DFT results

Pt3PdBa9 (P21/m) / r2SCAN / DOS at the Fermi level: 0.65 per eV per atom
In4MgLa5 (P4/mmm) / r2SCAN / DOS at the Fermi level: 0.75 per eV per atom
In7AgSr2 (P-4m2) / r2SCAN / DOS at the Fermi level: 0.25 per eV per atom
V2CrNa2Se6 (C2/m) / r2SCAN / DOS at the Fermi level: 0.28 per eV per atom